Simulation summary

bilayer of PtSSe (Se-Pt-S from the bottom) on GaS midway between AbbA BaC and AbbA CbA stacking, stacking notation starts at the bottom, capitals mark anions, common in-plane lattice imposed on the layers by optB86b-vdW (remark: not checked against measurements; sensitive to the choice of valence shells) -> energy difference from the AbbA BaC stacking order 14.21 meV per unit cell, vdW gap d_vdW (atomic plane to atomic plane) 3.247 angstrom